Calculated properties

With r²SCAN linear response, we obtain for RbFe2Te3 in Cmcm, no. 63 a spin-wave bandwidth (linear response) of 261 meV, a paramagnetic Curie temperature θp from linear-response theory of -928 K and a spin-wave velocity (linear response) of 76.7 km s⁻¹.
Calculations on RbCoFe3O7 in P3, no. 143 with r²SCAN linear response yield a spin-wave bandwidth (linear response) of 253 meV, a paramagnetic Curie temperature θp from linear-response theory of -1454 K and a spin-wave velocity (linear response) of 53.5 km s⁻¹.
With r²SCAN linear response, we obtain for chalcopyrite copper iron sulfide a spin-wave bandwidth (linear response) of 150 meV, a paramagnetic Curie temperature θp from linear-response theory of -1133 K and a spin-wave velocity (linear response) of 59.9 km s⁻¹.
With r²SCAN linear response, we obtain for InTiCl3 in C2/c, no. 15 a spin-wave bandwidth (linear response) of 175 meV and a spin-wave velocity (linear response) of 83.1 km s⁻¹.